First-principles data

Calculations on the etch step (*O)2SiF2 + COF2(g) → (*O)SiF3 + *OCOF (COF2 breaking the Si-O back bond) on α-quartz SiO2(0001) surface with 9.7 geminal OH groups per nm² (1.44 nm² cell) with HSE06-D3(BJ)//r2SCAN+rVV10 (remark: r2SCAN+rVV10 missed its lab check on barriers) yield a ΔE‡ relative to the adsorbed reactants of 2.78 eV, an E(TS) − E(separated reactants) of 2.41 eV, an activation energy of the reverse reaction of 1.58 eV and an overall barrier height (largest energy of any state relative to any preceding state) of 2.78 eV.